First-principles data

## monoclinic barium hexaselenohypodiphosphate (Ba$_2$P$_2$Se$_6$) (P2$_1$/c)
r2SCAN+rVV10 results
mean phonon frequency ⟨ω⟩ for Ba atoms: 78 cm-1
mean phonon frequency ⟨ω⟩ for P atoms: 386 cm-1
mean phonon frequency ⟨ω⟩ for Se atoms: 131 cm-1

## orthorhombic CrMoO$_4$ (Cmmm)
r2SCAN+U results
heat of formation: -2.2 eV per atom